Crystal	System	Method	Remark	Result
the aqueous cleavage of the Sc-O bond of Sc(OH)2(H2O)-OSc(OH)2(H2O) (a cluster model of Sc2O3) by H2O2 (keeping its O-O bond)	3 further explicit waters, etchant at 1 mol/L, a path on which the metal first binds the new group	PBE0-D3(BJ)/SMD//B3LYP-D4	this method missed its lab check; the metal has fewer neighbors than in many solids, so may react far more easily than its film; the metal may hold too few waters; ωB97M-V's barriers on metals are below measured ones; forms with a further bridge, which can be much lower, were left out	overall free-energy barrier ΔG‡ (25 °C, largest climb from the reactants or any earlier minimum, even an off-pathway one) 41.3 kJ/mol; per-bond log10 TST rate (rate in s⁻¹) for 1 M etchant at T = 25 °C 5.6
aqueous etching of the Si-Si bond of an edge Si(OH)$_{2}$-Si on a ten-atom silicon cage capped with H (a cluster model of a (100) silicon face) by neutral HF with H$_{3}$O⁺	3 further explicit waters, etchant at 1 mol/L, its parts already together, associative path	r2SCAN-D4/SMD//B3LYP-D4	this method missed its lab check; a lower path may exist	overall free-energy barrier ΔG‡ (25 °C, largest climb from the reactants or any earlier minimum) 82.9 kJ/mol; base-10 logarithm of the per-bond Eyring rate in s⁻¹ at 25 °C and a pre-associated etchant concentration of 1 mol L⁻¹ -1.7
two-HF pathway for Si–N cleavage of the silicon nitride model cluster Si(NH$_{2}$)$_{2}$(OH)-NH$_{2}$ in water	3 further explicit waters, etchant at 1 mol/L, its parts already together, associative path	LC-ωPBE-D3(BJ)/SMD//B3LYP-D4	this method missed its lab check; ωB97M-V's Si-N barriers are far below those from measured etch rates	overall free-energy barrier ΔG‡ (25 °C, largest climb from the reactants or any earlier minimum) 51.9 kJ/mol; base-10 logarithm of the per-bond Eyring rate in s⁻¹ at 25 °C and a pre-associated etchant concentration of 1 mol L⁻¹ 3.7
aqueous Ge–Ge bond scission in the Ge model cluster Ge(GeH$_{3}$)(OH)$_{2}$–GeH$_{3}$ by HF	no further explicit waters, etchant at 1 mol/L, an alternative to the lowest path found, dissociative path	PBE0-D3(BJ)/SMD//B3LYP-D4	this method missed its lab check; ωB97M-V's barriers for Ge and SiGe are far above those from measured etch rates	overall free-energy barrier ΔG‡ (25 °C, largest climb from the reactants or any earlier minimum) 188.0 kJ/mol
NH$_{3}$-assisted hydrolysis of the Si–N bond in the silicon nitride cluster model SiH(OH)$_{2}$-NHSiH$_{3}$ in aqueous solution	3 further explicit waters, etchant at 1 mol/L, associative path	PBE0-D3(BJ)/SMD//B3LYP-D4	this method missed its lab check; ωB97M-V's Si-N barriers are far below those from measured etch rates	overall free-energy barrier ΔG‡ (25 °C, largest climb from the reactants or any earlier minimum) 50.2 kJ/mol; per-bond log10 TST rate (rate in s⁻¹) for 1 M etchant at T = 25 °C 4.0
Si-N cleavage reaction in silicon nitride wet etching by aqueous OH⁻ (model cluster Si(OH)$_{3}$-NHSiH$_{3}$)	2 further explicit waters, etchant at 1 mol/L, an alternative to the lowest path found, associative path	r2SCAN-D4/SMD//B3LYP-D4	this method missed its lab check; ωB97M-V's Si-N barriers are far below those from measured etch rates	overall free-energy barrier ΔG‡ (25 °C, largest climb from the reactants or any earlier minimum) 54.2 kJ/mol
neutral aqueous hydrolysis of MoO$_{2}$(OH)–OMoO$_{2}$OH (a cluster mimicking MoO$_{3}$) at the Mo–O bond	4 further explicit waters, in pure water, hydrolysis	ωB97M-V/C-PCM//B3LYP-D4	this method missed its lab check; the metal has fewer neighbors than in many solids, so may react far more easily than its film; the metal may hold too few waters; ωB97M-V's barriers on metals are below measured ones; forms with a further bridge, which can be much lower, were left out	overall free-energy barrier ΔG‡ (25 °C, largest climb from the reactants or any earlier minimum) 34.4 kJ/mol; decadic logarithm of the Eyring–Polanyi rate per bond in s⁻¹ at 25 °C in neat water 6.8
OH⁻ cleavage of Si-O in Si(CH$_{2}$CH$_{2}$CF$_{3}$)(OH)$_{2}$-OSiH$_{3}$(aq), a cluster model of a low-κ film or a silane monolayer	3 further explicit waters, etchant at 1 mol/L, associative path	LC-ωPBE-D3(BJ)/SMD//B3LYP-D4	this method missed its lab check	overall free-energy barrier ΔG‡ (25 °C, largest climb from the reactants or any earlier minimum) 53.7 kJ/mol; per-bond log10 TST rate (rate in s⁻¹) for 1 M etchant at T = 25 °C 3.4